Formula & Symmetry & Case & Method & Remark & Result \\
\hline
W2Co3PtNi2 & Pmm2 & - & PBEsol & - & electronic density of states near the Fermi level (within about 0.2 eV) 0.795 states/eV per atom; arithmetic mean of the Voigt and Reuss shear moduli 118.8 GPa; Hill-averaged Young's modulus 313.9 GPa; νH 0.321; aggregate compressional wave velocity VP 5.521 km s⁻¹; speed of sound (shear waves, polycrystal) 2.832 km s⁻¹ \\
CuCd2ScTe4 & I-42m & - & PET-MAD-S 1.6 (machine-learned potential) & - & arithmetic mean of the Voigt and Reuss shear moduli 10.56 GPa; Hill-averaged Young's modulus 29.35 GPa; C11 54.15 GPa; C12 41.24 GPa; C13 40.07 GPa; C33 48.82 GPa \\
Hf4CuAl & P4/mmm & - & r²SCAN-L & doubtful: it includes the strain energy of another functional's geometry & enthalpy of formation -0.2 eV per atom \\
Nb6MoPd & Fmmm & - & TPSS & - & electronic density of states near the Fermi level (within about 0.4 eV) 0.870 states/eV per atom \\
Ir7Sn & Fm-3m & at the lattice parameters of Pt7Sn & r²SCAN+SOC & - & electronic density of states near the Fermi level (within about 0.2 eV) 0.839 states/eV per atom \\
Au3Cu & Pmmn & (001)-plane biaxial strain: -1.6% & r²SCAN & - & longest Cu–X distance (X = first-shell neighbor) 2.871 Å; relative change in the (001) interplanar spacing 2.216 % \\
LiP3O8 & C2/m & - & HSE06 & - & calculated minimum direct energy gap 6.740 eV \\
Fr2TeCl6 & Fm-3m & +0.8% biaxial strain in the (110) plane & HSE06 & - & ρ 4.022 g/cm^3; mean distance to the closest neighbouring atom 2.827 Å; minimum first-shell distance around Te 2.540 Å; longest Te–X distance (X = first-shell neighbor) 2.542 Å \\
Ir4Pt5 & I4/mmm & - & rVV10 & doubtful: it includes the strain energy of another functional's geometry & enthalpy of formation 0.2 eV per atom \\
Sc2Ti2PSb & I4mm & - & SevenNet-l3i5 (machine-learned potential) & - & enthalpy of formation -0.9 eV per atom \\
Y4NO3 & Pm-3m & - & SevenNet-l3i5 (machine-learned potential) & - & min. optical phonon freq. at Γ (imag. as negative) 161.1 1/cm \\
ScAgCu4 & F-43m & - & r²SCAN & - & volume 14 Å^3/atom \\